Cu2MgSiTeSe3(010) surface in Cm; r2SCAN meta-GGA; specific surface energy 0.55 J/m²
BN in F-43m; r²SCAN, Reuss's bound at 300 K; bulk modulus (Reuss bound) at 300 K calculated with r²SCAN 378.0 GPa [experimental value: bulk modulus = 377 GPa (c-BN)]
ZnGaPS in R3m; HSE06 with spin-orbit coupling where it matters, at 300 K; conduction-band DOS effective mass from HSE06 0.79 m0
zirconium gallium carbide Zr4GaC2 in P63/mmc; r2SCAN meta-GGA; average volume per atom 17.1 A^3/atom
lithium copper tantalum selenide LiCu2TaSe4 in P-42m; HSE06 hybrid DFT; theoretical band gap Eg 2.43 eV
intermetallic V13Re2(-211) surface in P-1; r2SCAN meta-GGA; specific surface energy 2.77 J/m²
lithium chromium titanium oxide Li4Cr5Ti3O16 in P2; r²SCAN+U (remark: the magnetic order is undecided); maximum on-site magnetic moment 2.39 μB; saturation magnetic polarisation Js 0.00 T; magnetic energy difference ΔE = E_other − EFM (lowest-energy other order) -14 meV per magnetic atom
Hf2AsTe2 in R-3m; r²SCAN+rVV10; mass density 8.85 g/cm^3; E_compound − E_competing phases -7 meV/atom; atomisation energy per atom 5.35 eV atom⁻¹; D(EF) 0.29 per eV per atom
barium indium phosphide Ba3In2P4 in C2/c; r²SCAN+rVV10; lattice thermal conductivity along the a axis at 300 K from the Boltzmann transport equation with r2SCAN 1.69 W/m·K; component of the lattice thermal conductivity tensor along b at 300 K (DFT-r2SCAN, BTE) 1.61 W/m·K; lattice thermal conductivity along [001] at 300 K obtained by solving the BTE with r2SCAN force constants 1.42 W/m·K; MFP below which phonons contribute 50% of κ_lat at 300 K (r²SCAN, BTE) 48.4 nm; average LTC at 300 K excluding isotope scattering, from r2SCAN Boltzmann transport calculations 1.58 W/m·K; r2SCAN BTE 4ph share of heat-carrying phonon scattering at T = 300 K 11.9 %
platinum germanide Pt5Ge in C2/m; r2SCAN meta-GGA; rms Fermi velocity 2.86 10⁵ m/s; ωp,a 3.40 eV; ωp (E ∥ b) 2.90 eV; unscreened plasma frequency along c 2.88 eV
Cu2MgSiS4 in Pmn21; the Bethe-Salpeter equation for an X-ray absorption spectrum (on r²SCAN's bands) (remark: at one of S's 3 sites); BSE-calculated cross-section σ at the first peak of the sulfur K-edge NEXAFS spectrum 0.21 Mb
thorium iridium germanide ThIr2Ge2 in P4/nmm; Eliashberg theory (on r²SCAN's linear response, with PBEsol's spin-orbit correction); linear specific heat coefficient γel (r2SCAN, incl. any SOC correction) 9.12 mJ/(mol K²); superconducting transition temperature from anisotropic Eliashberg theory in r2SCAN, including any correction for spin-orbit coupling 2.7 K; electron-phonon coupling constant 0.65; superconducting transition temperature from isotropic Eliashberg theory 2.4 K; relative width of the superconducting gap distribution on the Fermi surface in r2SCAN, with any spin-orbit coupling correction 36 %; clean-limit London penetration depth (r2SCAN, with any spin-orbit correction) 81 nm